When a neutral vacancy on the Zr sublattice in beta-zirconium nitride iodide (24-atom host supercell, chemical potentials taken from the elemental phases) is calculated with RPBE (remark: doubtful: it includes the strain energy of another functional's geometry), the defect formation energy is 8.96 eV.
We ran r2SCAN on a (11-20)-oriented surface of rhombohedral ordered Ga0.6Al0.4P in R3m, #160 (film thickness 7.8 Å) (remark: doubtful: it includes the strain energy of another functional's geometry) and found that its surface energy is 0.95 J/m².
When the (100) surface of BaIn4 in I4/mmm (7.4 Å film) is calculated with PBEsol, the average DOS within approximately ±0.2 eV of the Fermi level is 0.730 states/eV per atom.
When monoclinic Al2 Ga1 In2 Sb5 in Cm, #8 is calculated with r2SCAN, the crystallographic density Dx is 5.069 g/cm³, the average nearest-neighbor distance is 2.701 Å, the unit-cell parameter a is 23.21 Å, the cell length b is 4.468 Å, the unit-cell edge length c is 6.319 Å and the conventional unit-cell parameter β is 105.8 °.
Experimentally, Pt (Fm-3m) has a work function of 5.3 eV (in vacuum). We ran PBE on a (001)-oriented surface of platinum (film thickness 9.9 Å) and found that its work function φ is 5.65 eV.
When cubic Cu3 Ni1 in Fm-3m, #225 is calculated with PW91, the average DOS within approximately ±0.4 eV of the Fermi level is 0.494 states/eV per atom.
When a neutral vacancy on the Zr sublattice in monoclinic Hf1 Se2 Te2 Zr1 in P2/m, #10 (24-atom host supercell, chemical potentials taken from the elemental phases) is calculated with PBE+D3(BJ), the defect formation energy is 4.99 eV.
When a freestanding sheet of triclinic As1 P2 Sb1 in P1, #1 (1-layer-thick film) is calculated with SevenNet-l3i5+D3(BJ) (machine-learned potential), the enthalpy of formation is 0.20 eV/atom.
We ran PBEsol on a (100)-oriented surface of tetragonal Co2 Hf1 Si2 in I4/mmm, #139 (film thickness 3.7 Å) and found that its average nearest-neighbor distance is 2.303 Å, its film thickness measured between the outermost atomic centers is 2.499 Å and its shortest nearest-neighbor distance is 2.208 Å.
When an Ag dopant on a Zn site in tetragonal Ga2 Ti1 Zn1 in P4/mmm, #123 (1 out of 8) is calculated with PBE, the substitution energy is 0.18 eV.
We ran PBEsol on a (010)-oriented surface of orthorhombic C1 N2 Ta3 in Amm2, #38 (film thickness 4.6 Å) and found that its work function φ is 4.37 eV.
When a (11-20)-oriented surface of rhombohedral ordered Mg0.5Cd0.5Te in R3m, #160 (film thickness 9.2 Å) is calculated with CHGNet 0.3.0 (machine-learned potential), the surface energy is 0.14 J/m².
When monoclinic magnesium metaphosphate in C2/m, #12 is calculated with PET-MAD-S 1.6 (machine-learned potential), the average volume per atom is 11.3 A^3/atom.
When a (100)-oriented surface of orthorhombic As1 Ga1 In2 P2 in Imm2, #44 (film thickness 4.2 Å) is calculated with PBE, the average nearest-neighbor distance is 2.419 Å, the film thickness measured between the outermost atomic centers is 2.872 Å and the shortest nearest-neighbor distance is 2.354 Å.
We ran PBE+D3(BJ) on a neutral native Bi interstitial in monoclinic ordered BiBr0.5I2.5 in Cm, #8 (24-atom host supercell, chemical potentials taken from the elemental phases) and found that its defect formation energy is 1.45 eV.
We ran PW91 on tetragonal Ba2 Mg4 Pb3 Sb1 in P-4m2, #115 (remark: doubtful: it includes the strain energy of another functional's geometry) and found that its mixing energy relative to BaMg2Pb2 and BaMg2Sb2 in the P4/nmm structure is 3.913 meV atom⁻¹.